Simulation summary

compound	case	theory	remark	Mo 3d5/2 core-level binding energy relative to E_F (calibrated against one experimental peak) [eV]	Mo 3d5/2 core-level shift with respect to the substrate line [eV]
clean Mo(110)	Mo atom (in C10H24MoN3; bonded to 3 N, and to 2 Mo of the surface) of reacted Mo(NtBu)2(NMe2)2 (split into C10H24MoN3 (on Mo) and C2H6N (on Mo)), adsorbed at a surface density of 0.65 × 10¹⁴ per cm²	PBEsol ΔSCF on r²SCAN+rVV10 geometries	its lab check passed, but had no case like this; other products may be lower; less sure for a transition metal in a compound	228.24	0.35